{"formula": "(101) face of alpha-cristobalite SiO2 carrying 4.9 hydroxyls per square nanometre as single silanols", "case": "O atom (in C9H17N2O3Ti; bonded to O and C; accepting an H bond from O) of the adsorbed product of the step O-Ti(C5H5)(NMe2)2* + O3 → O-Ti(NMe2)2(C5H5O3)* (earlier: TiCp(NMe2)3 binds at O-H and loses NMe2 as HNMe2), adsorbate coverage of 0.61 per nm²", "xc": "r2SCAN ΔSCF on r2SCAN+rVV10 geometries", "remark": "its lab check passed, but had no case like this; the product may have lower forms", "initial-state O 1s chemical shift referenced to the substrate signal [eV]": 2.27}
{"formula": "4H-SiC", "sg": "P6_3mc, #186", "case": "F-Sc pair (F_i–Sc_Si), 4H polytype, charge 0, on the C site with 4 Si at 1.89 Å and the Si site with 4 C at 1.88 to 1.89 Å, atom: C with 1 F at 1.43 Å and 3 Si at 1.87 Å, 1.4 Å from the defect", "xc": "HSE06 ΔSCF on r2SCAN geometries", "remark": "such values missed their lab check", "C 1s binding energy shift with respect to the corresponding site in the pristine bulk [eV]": 2.24, "ΔEB(C 1s) relative to the perfect-crystal C site average [eV]": 2.26}
{"formula": "the first transition state in the aqueous cleavage of the Si-N bond of Si(OH)F2-NHSiH3 (a cluster model of silicon nitride) by H2F3⁻", "case": "3 further explicit waters, etchant at 1 mol/L, associative path; at this point: Si-F forms", "xc": "ωB97M-V/SMD//B3LYP-D4", "Si-N WBO (bond to leaving group)": 0.81, "central Si atomic charge (IAO) [e]": 1.96, "leaving N atom charge (IAO) [e]": -1.20, "forming-bond Si–F Wiberg index": 0.18}
{"formula": "β-Si3N4(0001) with OH at 6.0 × 10¹⁴ cm⁻² and NH at 6.0 × 10¹⁴ cm⁻²", "case": "ordered monolayer of the aminosilane C15H35NOSi (O-H* + R-SiMe2(NMe2) → O-SiMe2R* + HNMe2, R = 11-hydroxyundecyl), 2 × 10¹⁴ molecules/cm², 1 per cell", "xc": "rev-vdW-DF2", "remark": "not checked against measurements; the uncoated surface has a lower, rebuilt form", "grafting energy per molecule from the vapour onto the ungrafted surface (favourable when negative) [eV]": -1.59, "energy change per unit area on reaction of the gas with the uncoated surface (negative if energy is released) [eV/nm²]": -3.2}